Formula  System  Functional  Scandium–carbon distance (centre to ligand) [Å]  C-Sc-C bond angle [°]
gaseous ScMe2⁻  singlet, anion of: dimethylscandium  ωB97X-D3(BJ)  2.226  118